Simulation summary

CrInO2 (R-3m), (11-20) slab, 4.5 Å thick film / LDA / net moment: 0.72 μB per atom
Pd2Ba2Se3S (Pm) / r2SCAN / mean electron mass: 0.49 electron masses